{"formula": "Mg2Zn2InNS4", "sg": "Pca21", "case": "carriers: electrons", "xc": "HSE06", "remark": "or more", "HSE06 electron effective mass along the heaviest direction [m_e]": 50}